Simulation summary

Compound	Symmetry	Case	Theory	Remark	Result
TiRuNiAl	F-43m	neutral Al-on-Ni antisite, 32-atom cell, from the pure elements	SevenNet-0 (machine-learned potential)	-	E_f 0.37 eV
PbZnTe2	-	neutral zinc vacancy in a sheet, 36-atom supercell, elemental reference states	optPBE-vdW	doubtful: it includes the strain energy of another functional's geometry	E_f 1.47 eV
SrCu3	-	thin (11-20)-oriented layer, thickness of about 10 Å, with substitution of the outermost Cu by Ag	vdW-DF2	-	calculated E_gap 0.00 eV
monoclinic ordered Mg0.875Zn0.125O	Cm, #8	neutral oxygen vacancy (site 7 of 8), 32-atom supercell, elemental reference states	vdW-DF-cx	doubtful: it includes the strain energy of another functional's geometry	E_f 6.38 eV
monoclinic ordered Cd0.5Hg0.125Zn0.375Se	Cm, #8	neutral cadmium vacancy (site 4 of 4), 32-atom supercell, elemental reference states	DFT (LDA)	doubtful: it includes the strain energy of another functional's geometry	E_f 3.22 eV
trigonal Zr6CuBi2	P31m, #157	antimony incorporated on the bismuth sublattice, 1 of 6 replaced	PET-MAD-S 1.6 (machine-learned potential)	-	energy of substitution -0.95 eV
SrPt3Si2	P63/mmc	Au substituting for Pt (7-fold site), 1 in 18	rev-vdW-DF2	doubtful: it includes the strain energy of another functional's geometry	energy of substitution 0.98 eV
tetragonal FeCo3Al2	P4/mmm, #123	neutral iron vacancy, 24-atom supercell, elemental reference states	DFT-r2SCAN	-	E_f 3.51 eV
monoclinic CuAsO4	C2/c, #15	neutral copper vacancy, 36-atom host supercell	DFT-r2SCAN	-	total spin moment per cell 3 Bohr magnetons; highest spin moment of any atom 0.627 Bohr magnetons
MgTaRuCo	F-43m	Ni substituting for Co, 1 in 8	MS0	doubtful: it includes the strain energy of another functional's geometry	energy of substitution 0.40 eV
InGa4Al2As7	R3m	Sn substituting for Al (site 2 of 2), 1 in 8	DFT-HSE06	doubtful	calculated largest Eg near the Fermi energy 0.531 eV
tetragonal Sr2Fe2OSe2F2	I4/mmm, #139	-	DFT-r2SCAN	-	DOS near EF (about ±0.2 eV) 0.235 states/eV per atom; DOS spin polarization near EF -99.99 %; highest spin moment of any atom 3.435 Bohr magnetons
monoclinic SnPbGe10S2Se10	Cm, #8	-	SCAN+rVV10	-	formation energy referenced to the Pm phases of SnGe5SSe5 and PbGe5SSe5 0.298 meV per atom
monoclinic ordered In2.5Ga0.5N2As	Cm, #8	neutral indium vacancy (site 2 of 5), 24-atom host supercell	DFT-r2SCAN	-	DOS near EF (about ±0.4 eV) 0.183 states/eV per atom
(100) tetragonal ThIrSi3 surface	I4mm, #107	8.5 Å thin film	DFT-PBEsol	-	workfunction 4.12 eV
trigonal CoPdAu2In	P3m1, #156	-	OFR2	-	DOS near EF (about ±0.4 eV) 0.536 states/eV per atom; highest spin moment of any atom 2.034 Bohr magnetons
orthorhombic ordered GaP0.4As0.2Sb0.4	Imm2, #44	-	HISS	-	calculated E_gap 1.24 eV
monoclinic Ni3PdB2	Pm, #6	-	DFT-PBEsol	doubtful: the cell and its end members may not have kept one structure	formation energy referenced to the Pnnm phases of Pd2B and Ni2B 52.53 meV per atom
KRb3Ge2I8	Amm2	-	DFT-HSE06	-	calculated E_gap 1.45 eV
LaSc5Zn4	-	(101) film, about 10 Å thick (on the ordered crystal's own axes), with Mg for the outermost Sc	DFT-HSE06	-	workfunction 3.52 eV
YSc2GaO	Cmcm	-	DFT-PBEsol	-	DOS near EF (about ±0.4 eV) 0.742 states/eV per atom; arithmetic mean of the Voigt and Reuss shear moduli 63.40 GPa; Young's modulus E in the Hill approximation 155.8 GPa; max. Γ phonon freq. (computed cell) 416.0 cm⁻¹; formation energy referenced to the Cmcm phases of Y3GaO and Sc3GaO 38.64 meV per atom; ν_VRH 0.229
Eu2O2S	P-3m1	(10-11) surface, 8.9 Å film	DFT-PBEsol	-	workfunction 2.51 eV
MgAgAs-type TiPtGe	-	magnesium incorporated on the germanium sublattice, 1 of 8 replaced	SCAN+rVV10	-	total spin moment per cell 2 Bohr magnetons; highest spin moment of any atom 0.584 Bohr magnetons
(11-20) rhombohedral ordered LaP0.5As0.5 surface	R-3m, #166	4.3 Å thin film	DFT-r2SCAN	-	ionization potential (IP) 3.72 eV
Pd2AgSn4	C2/m	-	DFT-PBEsol	-	cell volume per atom 21.6 Å3/atom
wolframite-type magnesium molybdate	P2/c, #13	silicon incorporated on the oxygen sublattice (next to 1 Mg and 2 Mo), 1 of 16 replaced	PBEsol+DMFT	-	maximum long-time d-shell magnetic moment in the paramagnetic phase 0.809 Bohr magnetons; largest instantaneous d-shell magnetic moment 1.677 Bohr magnetons
Ag2ZnSiTe4	I-42m	Al substituting for Si, 1 in 5	r²SCAN+D3(BJ)	doubtful: it includes the strain energy of another functional's geometry	energy of substitution -1.18 eV
tetragonal La5CoSn	P4/mmm, #123	nickel incorporated on the cobalt sublattice, 1 of 4 replaced	vdW-DF-C09	-	DOS near EF (about ±0.4 eV) 1.203 states/eV per atom
rhombohedral TiSe2O6	R3, #146	bismuth incorporated on the titanium sublattice, 1 of 4 replaced	r²SCAN+rVV10	-	total spin moment per cell 1 Bohr magnetons; highest spin moment of any atom 0.098 Bohr magnetons
monoclinic Y2IrNi	P21/m, #11	-	vdW-DF	-	calculated E_gap 0.00 eV
CaPt2	P63/mmc	neutral Pt vacancy (site 1 of 2), 36-atom cell, Pt-rich	DFT-PBEsol	-	E_f 1.56 eV
CuInS2 (copper indium disulfide)	-	thin (010)-oriented layer, roughly 8 angstroms thick, using the ordered phase's crystallographic axes	HISS	-	calculated E_gap 2.24 eV